Calculated properties

vanadium pentoxide (Pbam, orthorhombic)
functional: DFT (r2SCAN)
largest O–ligand distance in the first coordination shell: 1.792 Å

AuCuO (P2₁/m, monoclinic), -0.5% (100) biaxial strain
functional: hybrid DFT (HSE06)
largest O–ligand distance in the first coordination shell: 2.059 Å

C₃H₂₀N₄O₁₀ (Fmm2, orthorhombic), under 4 GPa pressure
functional: r2SCAN+D3(BJ)
largest O–ligand distance in the first coordination shell: 1.284 Å
volumetric change: -10.04 %

sodium selenate (Cmcm, orthorhombic)
functional: DFT (r2SCAN)
largest O–ligand distance in the first coordination shell: 1.664 Å

nitrosyl chloride (Pnma, orthorhombic), under 3 GPa pressure
functional: HSE06+D3
largest O–ligand distance in the first coordination shell: 1.114 Å
volumetric change: -16.38 %

TaNO (C2/m), +1.6% biaxial strain in the (100) plane
functional: hybrid DFT (HSE06)
largest O–ligand distance in the first coordination shell: 1.996 Å
lattice strain perpendicular to the (100) planes: -1.617 %

orthorhombic perovskite calcium zirconate, uniaxial [010] strain of -0.8%
functional: DFT (r2SCAN)
largest O–ligand distance in the first coordination shell: 2.449 Å
mean transverse strain ε_trans: 0.179 %

ZrMnO₄ (P2₁/c, monoclinic), under 1.5 GPa pressure
functional: DFT (r2SCAN)
largest O–ligand distance in the first coordination shell: 2.123 Å
volumetric change: -0.701 %

GdY₃Cu₂O₈ (Amm2, orthorhombic), uniaxial [010] strain of -1%
functional: DFT (PBEsol)
largest O–ligand distance in the first coordination shell: 2.247 Å
mean transverse strain ε_trans: 0.216 %

CaCuO₂ (Cmmm, orthorhombic), uniaxial [001] strain of +1%
functional: DFT (r2SCAN)
largest O–ligand distance in the first coordination shell: 1.950 Å
mean transverse strain ε_trans: -0.068 %

Rh2O3(II)-type indium oxide
functional: DFT (r2SCAN)
largest O–ligand distance in the first coordination shell: 2.303 Å

CaMgTi4O10 (Amm2), +0.5% uniaxial strain along [001]
functional: hybrid DFT (HSE06)
largest O–ligand distance in the first coordination shell: 2.142 Å